Computed values

At the DFT-PBEsol level, cubic RhFe3 in #225 (keeping the Fe3Al lattice) shows a lowest zone-center optical phonon frequency (negative if imaginary) of 251.5 cm^-1.
According to DFT-PBE, trigonal PbSn2SeTe2 in #156 has a lowest zone-center optical phonon frequency (negative if imaginary) of 11.95 cm^-1.
According to r²SCAN+D3(BJ), a 2D form of WSeTe (in-plane εxx = εyy = -2%) has a lowest zone-center optical phonon frequency (negative if imaginary) of 142.3 cm^-1.
According to DFT (LDA), rutile TiO2 has a lowest zone-center optical phonon frequency (negative if imaginary) of 110.3 cm^-1, an orientationally averaged electronic relative permittivity εr,∞ of 8.029 and a direction-averaged n(0) of 2.833. When it is measured, the electronic permittivity is 7.37 (rutile, weighted mean over directions) and the refractive index is 2.9 (rutile, larger of the two principal indices).